Simulation summary

* low-density amorphous InGaZnO4 (5.24 g/cm³), O atom (bonded to 2 In and 1 Ga; 3.93 Å from the defect) at an O vacancy (charge 0; the missing O was bonded to 2 Ga and 1 Zn; nearest metals Zn at 1.5 Å, Ga at 1.5 Å, Ga at 2.6 Å, In at 3.3 Å and In at 3.8 Å): r2SCAN (remark: such values missed their lab check; a learned potential made the glass; includes a lasting rearrangement of the glass) ¹⁷O C_Q 5.58 MHz, asymmetry ηQ of the quadrupole coupling tensor 0.46
* gaseous In(CH2Ph)Cl2⁺, doublet, cation of: (benzyl)dichloroindium: ωB97X-D3(BJ) distance from the indium centre to a ligand carbon atom 2.287 Å, distance from the indium centre to a ligand chlorine atom 2.258 Å, θ_C-In-Cl 112 deg, θ(Cl–In–Cl) 136 deg
* oxygen vacancy (V_O) in amorphous indium gallium zinc oxide with In:Ga:Zn = 1:2:1, 171-atom sample no. 1, Fermi level at the conduction band minimum, against ½O2: HISS (remark: a learned potential made the glass; not checked against measurements) sum of the lowest formation energy and the long-range migration barrier, charge +2 4.77 eV
* TiSi2 (Fddd), free-standing 1.98 nm thick (111) film, with a the shortest axis and c the longest, 32 atomic layers, both faces Si-terminated and cut 0.28 Å above the next Si layer, 300 K, current along [10-1]: RPBE on rescaled r2SCAN geometries (remark: not checked against measurements; partly reconstructed from the ideal cut) ballistic-limit G/W (chemical potential shift Δμ = -0.2 eV) 11.9 G₀/nm, ballistic-limit G/W (chemical potential shift Δμ = -0.1 eV) 12.1 G₀/nm, ballistic-limit G/W (chemical potential shift Δμ = +0.1 eV) 9.33 G₀/nm, ballistic-limit G/W (chemical potential shift Δμ = +0.2 eV) 8.84 G₀/nm
* a-In–Ga–Zn–O with cation ratio In:Ga:Zn = 5:1:6, Zn atom (bonded to 4 O; 2.75 Å from the defect) at interstitial H (charge -1; as H on metal; nearest metals Zn at 1.7 Å, Zn at 1.8 Å, Zn at 2.7 Å, Zn at 3.1 Å and Zn at 3.2 Å): r2SCAN (remark: not checked against measurements; a learned potential made the glass; usually not the lowest form at this charge; without the cell's charged background, about 0.2 eV higher per unit of positive charge; with the core hole its sign may differ) initial-state Zn 1s core-level shift (CLS) from the mean Zn binding energy in the defect-free film 0.23 eV, initial-state Zn 1s core-level binding energy shift relative to the same atom in the defect-free structure 0.05 eV
* one N2 molecule on a suspended pristine bilayer of hexagonal SiO2: transition-state theory on RPBE-D3(0) on r2SCAN+rVV10 geometries (remark: not checked against measurements; rough, by a factor of ten or more; no tunnelling) log₁₀ of the per-pore translocation rate in s⁻¹ from gas at 25 °C and 1 bar -11.9, log₁₀ of the per-pore translocation rate in s⁻¹ from gas at 400 °C and 1 bar -2.4
* gas-phase reaction P(iPr)Cl2 → PCl2 + iPr: a collision-limit estimate on PBE0-D3(BJ) (remark: not checked against measurements) log10 of the upper limit to the high-pressure-limit rate constant (s⁻¹) at 200 °C -9.2, log10 of the upper limit to the high-pressure-limit rate constant (s⁻¹) at 300 °C -4.1, log10 of the upper limit to the high-pressure-limit rate constant (s⁻¹) at 400 °C -0.6
* reaction BH3(OH2)(g) + e⁻ → BH3(g) + H2O⁺(g) + 2e⁻: ωB97M-V//ωB97X-D3(BJ) (remark: not checked against measurements) thermochemical threshold at 0 K 12.95 eV
* AlCl4* → AlCl3* + Cl* step on the Al-terminated γ-TiAl(110) slab: optB88-vdW//rev-vdW-DF2 (remark: the same calculation in rev-vdW-DF2 missed its lab check) forward barrier Ea,fwd, referenced to the adsorbed reactant 0.02 eV
* gaseous MoH(CO), name: carbonylhydridomolybdenum: r2SCAN-D4//ωB97X-D3(BJ) (remark: not checked against measurements) vertical IP 8.21 eV, adiabatic ionization potential 7.20 eV, vertical EA 0.83 eV
* amorphous HfO2 with 6.7 OH per nm², (cyclopentadienyl)tris(dimethylamido)hafnium adsorbed on a full inhibitor layer of butanoic acid (bound by nPrCOOH + OH* → C4H7O2* + H2O; 5.0 per nm²), 1.19 nm² cell, gas at 10 Pa: transition-state theory on rev-vdW-DF2//r2SCAN+rVV10 (remark: not checked against measurements; one patch of a glass that a learned potential made; with estimated vibrations) log10 θ_mol,eq (fractional, non-reactive) at 250 °C -9.9
* sapphire (Al2O3), Al vacancy, charge +3, spin 2, about C1 symmetry, nucleus: O with 1 O at 1.49 Å and 2 Al at 2.08 to 2.15 Å, 2.67 Å from the atom with the most spin: r2SCAN on HSE06 geometries (remark: a lower, rearranged state exists; the state is in doubt; the ground state is unsure) nuclear quadrupole coupling constant of ¹⁷O -20.0 MHz, spin density integrated over the atom's Voronoi cell 0.126 electrons
* wurtzite CoO(0001) with 5.7 bridging OH per nm² (a model of native cobalt oxide), reaction [C2H3O2]* + Ru(EtCp)2 → EtCp* + [C2H3O2]Ru(EtCp)* (Ru(EtCp)2 = bis(ethylcyclopentadienyl)ruthenium) at a full inhibitor layer of acetic acid (bound by AcOH + OH* → C2H3O2* + H2O; 5.7 per nm²), 1.40 nm² cell: rev-vdW-DF2//r2SCAN+rVV10 (remark: not checked against measurements; from a constrained structure, not a true saddle; this method nearly closes the oxide's gap) energy of the transition state with respect to the separated reactants 3.93 eV, ETS − EIS, with the adsorbed state as initial state (IS) 4.48 eV
* oxygen-vacancy–hydrogen complex near the amorphous SiO2/amorphous InGaZnO4 interface (model no. 2), 2.3 Å into the amorphous InGaZnO4 from interface 1: HSE06 (remark: one site in one model; one charge is only metastable; the glass itself may hold the carrier; the passivant doesn't stay bonded at the defect; a nearby site is lower; a lower state of another sort isn't counted; includes a wider rearrangement of the stack; an unsure charge correction; this method missed its lab check) defect level (+3/+1) above EV of a-InGaZnO4 3.34 eV
* amorphous Si3N4, surface groups: 4.3 NH2/nm² + 4.3 NH/nm², reaction [C6H4N3]* + MoO2Cl2 → Cl* + [C6H4N3]MoO2Cl at a full inhibitor layer of benzotriazole (bound by benzotriazole + NH2* → C6H4N3* + NH3; 3.4 per nm²), less one molecule per cell,, 1.16 nm² cell, gas at 10 Pa: transition-state theory on rev-vdW-DF2//r2SCAN+rVV10 (remark: not checked against measurements; from a constrained structure, not a true saddle; its edge-sharing tetrahedra may be unusually reactive; one patch of a glass that a learned potential made; the slab has a lower form; with estimated vibrations) Arrhenius activation energy of the reaction from the adsorbed state at 400 °C 1.16 eV, log10 of the first-order rate constant for reaction of the adsorbed species, in s⁻¹, at 400 °C 4.6, base-10 logarithm of the reverse rate coefficient in s⁻¹ at 400 °C 11.0, log10 of the reaction probability per impingement at T = 400 °C -6.3
* amorphous InZnO_x (In/Zn = 1/3), Zn atom (with a share of the trapped electrons; neighbours O at 1.94, 2.06 and 2.33 Å; nearest metal Zn at 2.44 Å; 2.71 Å from the defect) at interstitial H (charge -1; as a hydroxyl; nearest metals Zn at 2.2 Å, Zn at 2.4 Å, Zn at 2.4 Å, In at 2.6 Å and Zn at 2.7 Å): r2SCAN ΔSCF (remark: not checked against measurements; a learned potential made the glass; it may ionize in a larger cell; metals trap two of the electrons, and in HSE06 such forms are almost never as stable as charge +1; includes a lasting rearrangement of the glass; without the cell's charged background, about 0.2 eV higher per unit of positive charge) EB(Zn 2p) − ⟨EB(Zn 2p, defect-free film)⟩ 0.12 eV